crystal	space group	case	functional	calculated band gap [eV]
SrSnSSe	Pmm2, orthorhombic	-	TASK	0.60
Cs<sub>4</sub>Hg<sub>2</sub>PAs	P-6m2, hexagonal	-	HSE06 hybrid DFT	0.00
Zn4Si3GeN8	P1	-	PBE0	5.30
TiAuZnAl	F-43m, cubic	-	OFR2	0.00
CaPtCuSi2	I-4m2	-	HSE06 hybrid DFT	0.00
FeNi<sub>4</sub>	Immm, orthorhombic	+3% isotropic strain within the (100) plane	HSE06 hybrid DFT	0.00
V<sub>3</sub>Ru	Cmcm, orthorhombic	-	mBEEF	0.00
MnCo<sub>2</sub>Sn	P4/mmm, tetragonal	-	HSEsol	0.00
In<sub>2</sub>Ga<sub>3</sub>P<sub>4</sub>Sb	R3m, rhombohedral	+1.6% (0001) biaxial strain, out-of-plane dimension fixed	r2SCAN meta-GGA	0.00
CsKLi2Sn2S4	Cm	-	r2SCAN meta-GGA	1.63
RbTaF3	Pm-3m	-2.25% biaxial strain in the (001) plane, other dimensions held	DFT (PBEsol)	0.00
Ta2Ni4Al3Ga3	I4/mmm	-	BEEF-vdW	0.00